First-principles data

According to DFT (LDA), rutile TiO₂–SnO₂ with (001) superlattice ordering (alternating 2 and 2 cation planes, zero stress) (remark: not checked against measurements) has a reaction energy for formation from 0.5 TiO₂ (rutile) + 0.5 SnO₂ (rutile) of 122.4 meV per formula unit.